DFT results

Chromium replacing silicon in cubic nickel orthosilicate (Ni₂SiO₄) (Fd3̄m) (1 out of 4) was studied in DD-RSH-CAM, where its computed widest gap near the Fermi level equals 4.261 eV, its computed gap between filled and empty levels equals 4.261 eV, its net spin moment of the cell equals 18 μB and its largest spin moment on one atom equals 1.868 μB. Within PBEsol, a neutral titanium vacancy in orthorhombic HfWTi₂O₈ (Cmmm) (calculated in a cell of 24 atoms) is found to have a density of states within about 0.4 eV of the Fermi level of 0.000 states/eV per atom. A neutral Al-on-Ga antisite (site 1 of 3) in Y2Pd3Ga4Al (P-4m2) (30-atom cell) was studied in BLYP, where its density of states within about 0.4 eV of the Fermi level equals 0.513 states/eV per atom. TlAsTe2 (R-3m) was studied in r²SCAN, where its lattice constant a equals 4.264 Å, its lattice constant c equals 23.59 Å, its density equals 7.170 g/cm³, its mean distance to the nearest neighbour equals 3.045 Å and its mean distance from As to its 6 nearest neighbours equals 2.926 Å. Within PBEsol, a neutral rhodium vacancy in cubic KSrRhH₆ (F4̄3m) (calculated in a cell of 36 atoms) (remark: doubtful) is found to have a net spin moment of the cell of 0.403 μB and a largest spin moment on one atom of 0.036 μB. A (100) slab of monoclinic Ag₇Cu₂ (C2/m) (8.6 Å thick) was studied in r²SCAN, where its work function equals 4.23 eV. A (110) slab of cubic Cs₂KRhF₆ (Fm3̄m) (6.4 Å thick) was studied in vdW-DF3-opt2, where its ionization energy equals 4.32 eV. Within PBEsol, neutral copper on the arsenic site in tetragonal CaCu₆As₂ (P4/mmm) (supercell size: 36 atoms, reference: pure elements) is found to have a formation energy of 0.88 eV. monoclinic Zn₂ZrTiSn₂O₁₀ (Cm) was studied in rigid-ion Morse (force field), where its shear modulus (Hill average) equals 72.37 GPa, its Young's modulus (Hill average) equals 187.5 GPa, its highest zone-centre vibration of the computed cell equals 1021 cm⁻¹, its energy of mixing from Zn2ZrTi3O10 and Zn2ZrSn3O10 in the Cm structure equals 4.582 meV/atom, its Poisson's ratio (Hill average) equals 0.295 and its longitudinal speed of sound in a polycrystal equals 6.782 km/s. Tin replacing chromium in monoclinic potassium chromite (KCrO₂) (C2/m) (1 out of 8) was studied in LDA+U (remark: doubtful: the run may have ended in a false, metastable or unconverged electronic or spin state), where its net spin moment of the cell equals 2 μB. Within vdW-DF-cx, a neutral lead vacancy (site 6 of 7) in triclinic Pb₇SnSe₃Te₅ (P1) (supercell size: 32 atoms, reference: pure elements) (remark: doubtful: it includes the strain energy of another functional's geometry) is found to have a formation energy of 1.72 eV. Within PBEsol, rhombohedral RbK₄CuSb₂ (R3̄m) is found to have a volume of 35.4 Å³/atom. Ca2HgBr6 (C2/m) was studied in MACE-MPA-0+D3(BJ) (machine-learned potential), where its formation energy equals -1.81 eV/atom. A (110) slab of tetragonal Ta₃Mn (P4/mmm) (4.4 Å thick) was studied in HISS+SOC (remark: doubtful: it includes the strain energy of another functional's geometry), where its surface energy equals 3.30 J/m2. The (11-20) surface of CaAu2Al (R-3m) (8.9 Å film) was studied in HSE06, where its work function equals 3.99 eV. Within LDA, a (010) slab of monoclinic Ba₃Ag₂Sn₂ (C2/m) (9.9 Å thick) is found to have a density of states within about 0.2 eV of the Fermi level of 0.569 states/eV per atom. A nanosheet of triclinic LiCN₄H₂O (P1̄) (1-layer slab) was studied in r²SCAN+D3(BJ), where its cleavage energy equals 0.70 J/m2. Lead replacing tungsten in hexagonal tungsten carbide (1 out of 18) was studied in HSE06, where its density of states within about 0.4 eV of the Fermi level equals 0.145 states/eV per atom. monoclinic RuAsSe (P2₁/c) was studied in MVS, where its computed smallest direct gap equals 1.085 eV. A neutral magnesium vacancy in monoclinic MgY₂ZrO₆ (P2₁/c) (calculated in a cell of 40 atoms) was studied in r²SCAN, where its net spin moment of the cell equals 2 μB and its largest spin moment on one atom equals 0.328 μB. Within MEAM (force field), monoclinic MnFe₅Ni₆ (C2/m) (remark: without LO-TO splitting) is found to have a highest zone-center phonon frequency of 280 cm-1. Zr substituting for Sc (12-fold site) in Sc5Pd2Au (I4/mcm) (1 in 20) was studied in AM05 (remark: doubtful: it includes the strain energy of another functional's geometry), where its substitution energy equals 0.45 eV. Within MS1, the (001) surface of Pd8GaGe2 (Immm) (5.8 Å film) is found to have a density of states within about 0.2 eV of the Fermi level of 0.582 states/eV per atom. tetragonal CaLa₃Y₄C₁₆ (I4mm) was studied in r²SCAN, where its density of states within about 0.4 eV of the Fermi level equals 0.249 states/eV per atom and its energy of mixing from LaYC4 and CaYC4 in the P4/nmm structure equals 2.431 meV/atom.